monoclinic BaCrF5 in C2/c was studied in r2SCAN+U (remark: has imaginary modes; without LO-TO splitting), where its highest optical phonon frequency at Γ equals 584 1/cm.
tetragonal CrRhGeO6 in P42nm was studied in r2SCAN+U, where its first moment of the normalized chromium partial phonon density of states equals 325 1/cm, its first moment of the normalized rhodium partial phonon density of states equals 281 1/cm, its first moment of the normalized germanium partial phonon density of states equals 254 1/cm and its first moment of the normalized oxygen partial phonon density of states equals 501 1/cm.
Within r2SCAN + SOC, p-type carriers in monoclinic MgSn(PO4)2 in C2/m is found to have a thermopower at 900 K for a doping level of 1e+18 cm⁻³ of 794 μV/K, a thermopower at 900 K for a doping level of 1e+19 cm⁻³ of 595 μV/K, a thermopower at 900 K for a doping level of 1e+20 cm⁻³ of 397 μV/K and a thermopower at 900 K for a doping level of 1e+21 cm⁻³ of 199 μV/K.
cubic ordered Mg0.75Cd0.25S in P-43m (at a temperature of 300 K) was studied in r2SCAN, where its wavenumber below which vibrational modes carry 50% of the heat current equals 45 1/cm and its wavenumber below which vibrational modes carry 90% of the heat current equals 150 1/cm.
Within HSE06 + SOC, holes in Sr3CaHf4O12 in Pm is found to have a thermopower at 600 K for a doping level of 1e+18 cm⁻³ of 832 μV/K, a thermopower at 600 K for a doping level of 1e+19 cm⁻³ of 634 μV/K, a thermopower at 600 K for a doping level of 1e+20 cm⁻³ of 436 μV/K and a thermopower at 600 K for a doping level of 1e+21 cm⁻³ of 246 μV/K.
Within r2SCAN+rVV10, BaGdCuTe3 in Cmcm (at 600 K) is found to have a wavenumber below which vibrational modes carry 50% of the heat current of 34 1/cm and a wavenumber below which vibrational modes carry 90% of the heat current of 90 1/cm.
Within r2SCAN, hexagonal Ti5CuSb3 in P63/mcm is found to have a percentage lattice strain Δa/a at 1% volume dilatation of 0.33 and a percent c-axis strain at 1% volumetric strain of 0.34.
Cs3CdCl5 in I4/mcm was studied in r2SCAN and r2SCAN+rVV10, where its high-frequency dielectric constant equals 2.65, its ionic dielectric constant equals 4.32, its optical index n equals 1.63, its optical anisotropy Δn equals 0.006, its sub-bandgap reflectance equals 0.057 and its optical polarizability equals 26.3 Å³ per formula unit.